Calculations on a freestanding (100)-oriented film of rocksalt ZnO (Fm-3m, 8 cation layers thick) (2×2 lateral supercell (A = 36 Å²), top and bottom surfaces each carrying 4 H2O) with r2SCAN+rVV10 (remark: not checked against measurements) yield a relative energy (bulk P63mc wurtzite plus free H2O at 0 K set to zero) of 69.6 meV per cation and a relative energy of the parent bulk structure with respect to wurtzite (P63mc) of 148.0 meV per cation.